First-principles data

When the recoil ejection of TiO from the surface of clean TiN(100) surface after addition of 1.4 O/nm² (7.891 eV center-of-mass recoil of TiO along the outward normal, with its Ti atom 1.66 Å below the highest atom and 5 Ti-N bonds to the substrate, cell area 0.71 nm², T = 0 K, one trajectory) is calculated with r²SCAN molecular dynamics, the normal kinetic energy of TiO at 10.48 fs is 6.98 eV, the normal kinetic energy of TiO at 22.87 fs is 4.85 eV, the normal kinetic energy of TiO at 38.42 fs is 2.80 eV, the normal kinetic energy of TiO at 58.07 fs is 1.50 eV, the normal kinetic energy of TiO at 86.14 fs is 0.82 eV and the normal kinetic energy of TiO at 119.82 fs is 0.48 eV.